Simulation summary

Calculations on Ru3ZnSi2 (#123) with PET-MAD-S 1.6 (machine-learned potential) yield a C44 of 105.2 GPa, a Poisson's ratio from the Hill-averaged bulk and shear moduli of 0.278, a longitudinal acoustic velocity (polycrystalline average) of 6.215 km s⁻¹, a transverse elastic wave velocity in the polycrystal of 3.446 km s⁻¹ and a θ_D from elastic constants of 490.4 K.